DFT results

crystal; case; functional; remark; transition level above valence band of GaN (+2/0) [eV]
oxygen vacancy near the Al2O3/GaN(0001) interface; 2.7 Å inside the a-Al2O3 layer, measured from interface 1 with the Ga-face (0001) of GaN; TASK; "one site in one model; one charge is only metastable; includes a wider rearrangement of the stack; a nearby site is lower; a lower state of another sort isn't counted; a lower structure may be missing; the same calculation in HSE06 missed its lab check"; 3.13